First-principles data

At the r2SCAN level, K4MgP2 (space group R-3m) shows a net moment of 0.00 μB per atom.
At the HSE06+D3 level, hexagonal B3BiS6 (space group P6_3/m) shows a calculated least direct gap of 2.77 eV and a density of 3.15 g/cm³.
According to r2SCAN+U, tetragonal F3FeRb (space group P4/mmm) has an energy of formation of -2.78 eV per atom.
At the r2SCAN level, triclinic CuLi2O12Re3 (space group P-1) shows a net moment of 0.00 μB per atom.
At the r2SCANh level, hexagonal LiO2Ta (space group P6_3/mmc) shows a calculated band gap of 2.69 eV.
At the HSE06 level, triclinic C2O4Pb (space group P-1) shows a calculated band gap of 4.15 eV.
According to r2SCAN+U, triclinic CoFe8Ga3O16 (space group P1) has a calculated band gap of 0.57 eV.
According to r2SCAN, beta-ClCu has a net moment of 0.00 μB per atom.
At the PBE level, tetragonal Cu2O4Sm (space group I4_1/a) (spin polarisation off) shows an energy of formation of -1.62 eV per atom.
At the r2SCAN level, tetragonal ordered ScIn0.5Ga0.5 (space group P4/mmm) shows a largest atomic moment of 0.29 μB, a magnetisation of 0.00 T, a size of the spin polarisation at Fermi level of 0.0 % and a lead of parallel spins over the best other order of -5 meV per magnetic atom.
According to HSE06, alpha-NaFeO2 (space group R-3m) has a lead of parallel spins over the best other order of 18 meV per magnetic atom.
At the r2SCAN+rVV10 level, monoclinic AgBr4Lu (space group P2/c) shows a net moment of 0.00 μB per atom.
At the r2SCAN level, hcp Re (space group P6_3/mmc) (spin polarisation off) shows a density of 21.04 g/cm³, a cohesive energy of 7.54 eV/atom and a states at Fermi level of 0.71 per eV per atom. When Re (P63/mmc) is measured, the density is 21.02 g/cm³ (given as specific gravity) and the cohesive energy is 774 kJ/mol (0 K).
According to r2SCAN+U, orthorhombic CoLaO3 (space group Imma) has a largest atomic moment of 2.95 μB.
According to r2SCAN, monoclinic CoCuS2Tl (space group Cc) has a density of 6.26 g/cm³, an energy above competing phases of 62 meV/atom and a cohesive energy of 3.68 eV/atom.
At the r2SCAN+rVV10 level, Dy2S3 (space group R-3c) (remark: 4f moments left out) shows a net moment of 0.00 μB per atom.
According to r2SCAN0, tetragonal FLaO has a calculated band gap of 7.37 eV.
According to HSE06, orthorhombic CsH3K2 (space group Immm) has a calculated band gap of 3.74 eV.
According to r2SCAN, cubic Cr2GeRu (space group F-43m) has a density of 8.52 g/cm³, an energy above competing phases of 86 meV/atom, a cohesive energy of 4.38 eV/atom and a states at Fermi level of 0.51 per eV per atom.
According to r2SCAN, marcasite FeTe2 (space group Pnnm) has a spin polarisation of a current along its best direction of 0.0 %, a largest altermagnetic splitting of 0.00 eV and a mean altermagnetic splitting of 0.000 eV.
According to r2SCAN, CoMnS2 (space group Pmc21) has a calculated band gap of 0.31 eV.
At the r2SCAN level, orthorhombic BaCdSb (space group Cmc2_1) shows a density of 5.99 g/cm³, an energy above competing phases of 23 meV/atom and a cohesive energy of 2.77 eV/atom.
According to r2SCAN, Li3Mn2GeP (space group P4mm) has an energy of formation of -0.52 eV per atom.
At the r2SCAN+D4 level, triclinic Cl4HNS4 (space group P1) shows a net moment of 0.00 μB per atom.